Computed values

Calculations on C16H12N4O2S (P-1, no. 2) with r²SCAN+rVV10 shifted to the HSE06 gap yield an optical absorption coefficient for vertical transitions at a wavelength of 589 nm of 0.00 per μm.

Calculations on C14H11N3S2 (P-1) with r²SCAN+rVV10 shifted to the HSE06 gap yield an optical absorption coefficient for vertical transitions at a wavelength of 589 nm of 37 per μm.